Calculated properties

Within PET-OMat-S (machine-learned potential), NaCaSbCl6 (No. 149) is found to have an E_f of -1.77 eV/atom.
Within HSE06+D3(BJ), Nb3TeSe5 (No. 8) (remark: doubtful: it includes the strain energy of another functional's geometry) is found to have an E_f of -0.86 eV/atom.
CuAlTe2 (copper aluminum telluride) (No. 160) was studied in GAM (remark: doubtful: it includes the strain energy of another functional's geometry), where its E_f equals 0.11 eV/atom.
the hafnium germanide HfGe3 (No. 63) was studied in HSE06 (remark: doubtful: it includes the strain energy of another functional's geometry), where its E_f equals -0.28 eV/atom.